Simulation summary

crystal  symmetry  system  observed  method  remark  result
WReS3Se  -  sheet, +3% uniaxial strain in its plane, at right angles to a shortest lattice vector, other dimensions held  -  rev-vdW-DF2  doubtful: the cell may not be fully relaxed  work function 4.18 eV
alpha-PbO2-type zinc difluoride  -  -  ZnF2 (P42/mnm): formation enthalpy -764.4 kJ/mol (298 K, fluorine bomb calorimetry)  revPBE  -  energy of formation -2.18 eV/atom
CSi2N4  P21/m  -  -  GFN1-xTB (tight binding)  -  longitudinal speed of sound in a polycrystal 11.21 km/s; transverse speed of sound in a polycrystal 5.901 km/s; elastic Debye temperature 932.2 K
Al2AsSb  R3m  -  -  DFT (PBEsol)  -  bulk modulus 61 GPa
MoSe₂ (molybdenum diselenide)  -  isolated sheet, -0.5% biaxial strain in its plane  -  MACE-MPA-0+D3(BJ) (machine-learned potential)  without LO-TO splitting  top optical phonon 340 cm-1
rhombohedral HfFe₂BaO₆  R3̄c, No. 167  -  -  DFT (r2SCAN)  -  net moment 0.00 μB/atom
Zr2NbN3  Cmmm  -  -  DFT (PBE)  -  density of states within about 0.4 eV of the Fermi level 0.415 states/eV per atom
BiNbC2  P63mc  -  -  r2SCAN+D3(BJ)-ATM  -  volume 19.3 Å³/atom
tetragonal ordered Ta₀.₅Nb₀.₅O₂  I4₁md, No. 109  -  -  DFT (PBEsol)  -  energy of formation -2.67 eV/atom
tetragonal Ru₂LaKO₆  P4/mmm, No. 123  -  -  DFT (PBE)  -  lattice constant a 4.005 Å; lattice constant c 7.733 Å; density 6.375 g/cm³; mean distance to the nearest neighbour 2.118 Å
tetragonal Mn₂CaPAs  I4mm, No. 107  -  -  DFT (LDA)  doubtful: it includes the strain energy of another functional's geometry  energy of formation -0.70 eV/atom
orthorhombic GeSi₂O₆  C222, No. 21  -0.5% uniaxial strain along [001]  -  DFT (r2SCAN)  -  mean electron mass 0.54 m_e